Calculated properties

With PBEsol, we obtain for SnGe (space group I-4m2) (at 6 GPa) a change in volume of -7.213 %. With PET-OMAD-S (machine-learned potential), we obtain for stannite-type Cu2CdSiTe4 (+2.4% [110] uniaxial strain) a volume of 27.7 Å³ per atom. Calculations on CdI2-type HfS2 with GW (G0W0 from LDA) yield a computed band gap of 1.81 eV. Measurements on it find a band gap of 1.9 eV. With PBE, we obtain for Cu5Ta3 (space group P-6m2, hexagonal) an energy of formation of 0.37 eV per atom.